## non-crystalline InGaZnO4, In atom (bonded to 6 O; 3.70 Å from the defect) at interstitial H (charge -1; as H on metal; nearest metals In at 1.8 Å, Zn at 2.0 Å, Ga at 2.9 Å, Ga at 3.0 Å and Ga at 3.2 Å)
r²SCAN results
remark: such values missed their lab check, which had only other elements; a learned potential made the glass; usually not the lowest form at this charge; includes a lasting rearrangement of the glass
¹¹⁵In C_Q: -140 MHz
EFG asymmetry parameter η: 0.73

## wurtzite GaN alloyed with Li and Ti at 4.17% and 8.33% of the cation sites, respectively, fully relaxed Ga42Ti4Li2N48 supercell, one special quasi-random structure
DFT-LDA results
remark: not checked against measurements
ε_11^S (static, ⊥ c): 10.60
static dielectric constant along c at fixed strain: 11.89

## gaseous Fe(C7H7O)2 (C7H7O has SMILES CC([O-])=C1C=CC=C1), from the crystal with space group P21/c, 4 formula units per primitive cell
rev-vdW-DF2 results
net dipole moment: 5.45 D
lowest harmonic vibrational wavenumber: 36 cm^-1
d_avg(Fe–C): 2.036 Å

## Mo(110), with half a layer of O in threefold hollows (2×1), Xe atom (no bond to the surface) of reacted XeF2 (split into Xe (with no bond to the surface) and 2 × F (on Mo)), coverage 0.89 per nm²
RPBE ΔSCF on r²SCAN+rVV10 geometries results
remark: its lab check passed, but had no case like this; other products may be lower
Xe 3d5/2 BE (vs. E_F, one-point calibration to experiment): 669.96 eV

## aqueous cleavage of the Si-Si bond of SiH2(OH)-SiH2CH3 (a cluster model of carbon-doped silicon) by OH⁻, plus 3 explicit H2O, etchant conc. 1 M, proceeding associatively
LC-ωPBE-D3(BJ)/SMD//B3LYP-D4 results
remark: this method missed its lab check
activation free energy at 25 °C (largest rise from the reactants or any earlier minimum): 76.9 kJ mol⁻¹
log10 of the Eyring rate constant per bond (s⁻¹) at 25 °C and 1 M etchant: -0.7

## wurtzite ZnO doped with 8.33% Mg on the cation sites, fully relaxed Zn44Mg4O48 supercell, one special quasi-random structure
GGA-PBEsol results
remark: not checked against measurements
stiffened longitudinal acoustic velocity along c: 6.44 km/s

## InAs in F-43m, coherent twin interface on the (111) plane, rotational twin, in-plane biaxial tension, ε = +2%
PBEsol on r²SCAN geometries results
remark: not checked against measurements
planar fault energy: 19.2 mJ/m²

## clean Ru(0001), reaction [C4H9S]* + Hf(OiPr)4 → OiPr* + [C4H9S]Hf(OiPr)3 (Hf(OiPr)4 = tetraisopropoxohafnium) at a full inhibitor layer of butanethiol (bound by BuSH → C4H9S* + ½ H2; 5.7 per nm²), A = 1.57 nm² per cell
rev-vdW-DF2//r²SCAN+rVV10 results
remark: not checked against measurements; a structure isn't fully relaxed; a surface atom is drawn up, over an unknown barrier; an inhibitor lifts off the surface, over an unknown barrier; from a constrained structure, not a true saddle
ΔE‡ relative to the separated reactants: 6.54 eV
transition-state energy relative to the adsorbed state: 7.26 eV

## the gas-phase dissociative ionization e⁻ + TaH2F → TaH2⁺ + F + 2 e⁻
r²SCAN-D4//ωB97X-D3(BJ) results
remark: not checked against measurements
thermodynamic threshold energy at 0 K: 14.36 eV

## Si(100)-(2×1):F with one F per dimer atom, etch step (*Si)2(*SiF)Si• + CF3I(g) → (*Si)2(*SiF)SiI + CF3(g) (the dangling bond taking I from CF3I), simulation cell of 1.18 nm²
HSE06-D3(BJ)//r²SCAN+rVV10 results
remark: this method missed its lab check on barriers; no saddle was found; semilocal DFT tends to lower or remove radicals' barriers
overall activation energy (maximum energy rise from any state to any later state, desorption included): 0.10 eV

## reaction Rh(acac)* → Rh* + acac* on Al/Rh-terminated RhAl(110), acac: acetylacetonate
r²SCAN+rVV10//rev-vdW-DF2 results
remark: this method puts whole depositions too far uphill
ΔE_rxn (species adsorbed separately): 0.33 eV

## clean Cu(111), reaction RuCp2 → C10H9Ru* + H* (by C-H scission; RuCp2 = bis(cyclopentadienyl)ruthenium) at a full inhibitor layer of ethanol (bound by EtOH → C2H5O* + ½ H2; 4.7 per nm²), A = 1.48 nm² per cell
rev-vdW-DF2//r²SCAN+rVV10 results
remark: not checked against measurements; the inhibitors move aside, over an unknown barrier
adsorbed-product state energy with respect to the isolated reactants: 0.88 eV

## blue gold (AuIn2), relaxed using the r2SCAN functional
HSE06 + Boltzmann transport with a constant mean free path results
remark: the same calculation in r2SCAN missed its lab check
apparent carrier concentration from the magnitude of the mean Hall coefficient at 295 K: 10.4 ×10²² cm⁻³
Hall mobility per nm of mean free path at 295 K: 0.549 cm2/V·s

## a-SiO2 with a surface OH coverage of 4.1 per nm², pentakis(dimethylamido)tantalum adsorbed on a full inhibitor layer of acetic acid (bound by AcOH + OH* → C2H3O2* + H2O; 3.4 per nm²), less one molecule per cell,, A = 1.45 nm² per cell
transition-state theory on r²SCAN+rVV10 results
remark: not checked against measurements; one patch of a glass that a learned potential made; the slab has a lower form; with estimated vibrations
Arrhenius parameter E_a of molecular desorption at 250 °C: 0.70 eV
log₁₀ of the Arrhenius prefactor for desorption of the intact molecule, in s⁻¹, at 250 °C: 19.6
log10 of the first-order rate constant for molecular desorption in s⁻¹ at 150 °C: 11.3
log10 of the first-order rate constant for molecular desorption in s⁻¹ at 250 °C: 12.9

## a-InGaZnO (In:Ga:Zn = 1:3:2), Zn atom (bonded to 4 O; 3.54 Å from the defect) at an O vacancy (charge 0; the missing O was bonded to 1 In, 1 Ga and 2 Zn; nearest metals Ga at 1.5 Å, Zn at 1.5 Å, Zn at 2.3 Å, In at 2.7 Å and Ga at 3.4 Å)
LAK on r²SCAN geometries results
remark: such values missed their lab check; a learned potential made the glass
zinc-67 quadrupolar coupling C_Q: 18.8 MHz

## a 5-atom Ni cluster on bare monoclinic HfO2(-111), lowest form found, unreacted with the surface
r²SCAN+rVV10 results
remark: this method missed its lab check; the program warned about an electronic state
per-atom energy with the bulk metal as zero: 1.53 eV
per-atom atomization energy of the supported cluster, to free atoms and the bare surface: 3.32 eV
reaction energy for dissociation into adsorbed fragments of 3 and 2 atoms: 1.57 eV